Computed values

Q: What does PET-MAD-S 1.6+D3(BJ) (machine-learned potential) give for La2STeH2 (space group P-3m1) (+1% uniaxial strain along [1-100])?
A: The energy relative to the unstrained cell is 0.716 meV/atom and the uniaxial stress, positive in tension is 1.109 GPa.